{"compound": "monoclinic SrAs3", "space_group": "No. 12", "system": "r²SCAN geometry, cell setting with c < b < a", "method": "r2SCAN", "remark": "without dispersion, so weakly bound layers or chains may lie too far apart; its Fermi surface is small, so slight doping could change this greatly", "ρλ (constant λ, from direction-averaged σ) [×10⁻¹⁶ Ω m²]": 346}
{"compound": "L12 Rh3Ti", "system": "after r2SCAN structural relaxation", "method": "r2SCAN+SOC", "ρ₀λ product (constant mean free path approximation) [×10⁻¹⁶ Ω m²]": 7.16}
{"compound": "tetragonal Sn2Zn2Ba", "space_group": "No. 129", "system": "after r2SCAN structural relaxation", "method": "PBEsol", "ρλ along the a axis at constant λ [×10⁻¹⁶ Ω m²]": 16.9, "ρ₀λ product along c (constant mean free path approximation) [×10⁻¹⁶ Ω m²]": 71.1, "ρλ (constant λ, from direction-averaged σ) [×10⁻¹⁶ Ω m²]": 22.7}
{"compound": "L12 SnNi3", "space_group": "No. 221", "system": "after r2SCAN structural relaxation", "method": "r2SCAN+SOC", "ρ₀λ product (constant mean free path approximation) [×10⁻¹⁶ Ω m²]": 29.7}
{"compound": "Sr3Ge2N2", "space_group": "P21/m", "system": "r2SCAN structure, axes b < a < c", "method": "HSE06", "ρλ (constant λ, from direction-averaged σ) [×10⁻¹⁶ Ω m²]": 51.0}
{"compound": "Ru", "method": "r2SCAN", "remark": "not checked against measurements", "ρλ along the a axis at constant λ [×10⁻¹⁶ Ω m²]": 5.15, "ρ₀λ product along c (constant mean free path approximation) [×10⁻¹⁶ Ω m²]": 3.80, "(ρ₀λ)_avg, average over transport directions, constant mean free path [×10⁻¹⁶ Ω m²]": 4.61}
{"compound": "orthorhombic NiTaP", "space_group": "No. 62", "system": "at the r2SCAN equilibrium geometry, lattice constants ordered b < a < c", "method": "LAK", "ρλ along the a axis at constant λ [×10⁻¹⁶ Ω m²]": 41.6, "product of bulk resistivity and electron mean free path for current along b, with constant mean free path [×10⁻¹⁶ Ω m²]": 42.9, "ρ₀λ product along c (constant mean free path approximation) [×10⁻¹⁶ Ω m²]": 41.7, "ρλ (constant λ, from direction-averaged σ) [×10⁻¹⁶ Ω m²]": 42.1}
{"compound": "tetragonal Co2ZrSi2", "space_group": "No. 139", "method": "RPBE", "remark": "not checked against measurements", "ρλ along the a axis at constant λ [×10⁻¹⁶ Ω m²]": 16.7, "ρ₀λ product along c (constant mean free path approximation) [×10⁻¹⁶ Ω m²]": 8.50, "(ρ₀λ)_avg, average over transport directions, constant mean free path [×10⁻¹⁶ Ω m²]": 12.6}
{"compound": "hexagonal AuLuGe", "space_group": "No. 186", "system": "after r2SCAN structural relaxation", "method": "HSE06", "ρλ along the a axis at constant λ [×10⁻¹⁶ Ω m²]": 113, "ρ₀λ product along c (constant mean free path approximation) [×10⁻¹⁶ Ω m²]": 238, "ρλ (constant λ, from direction-averaged σ) [×10⁻¹⁶ Ω m²]": 137}
{"compound": "cubic AlAg2Li", "space_group": "No. 225", "method": "LAK", "remark": "not checked against measurements", "ρ₀λ product (constant mean free path approximation) [×10⁻¹⁶ Ω m²]": 8.74}
{"compound": "tetragonal Pt5MgAs", "space_group": "No. 123", "system": "after r2SCAN structural relaxation", "method": "r2SCAN", "ρλ along the a axis at constant λ [×10⁻¹⁶ Ω m²]": 16.1, "ρ₀λ product along c (constant mean free path approximation) [×10⁻¹⁶ Ω m²]": 17.2, "ρλ (constant λ, from direction-averaged σ) [×10⁻¹⁶ Ω m²]": 16.4}
{"compound": "α-Ti3SiC2", "method": "PBEsol", "remark": "not checked against measurements", "ρλ along the a axis at constant λ [×10⁻¹⁶ Ω m²]": 15.6, "ρ₀λ product along c (constant mean free path approximation) [×10⁻¹⁶ Ω m²]": 14.9, "(ρ₀λ)_avg, average over transport directions, constant mean free path [×10⁻¹⁶ Ω m²]": 15.3}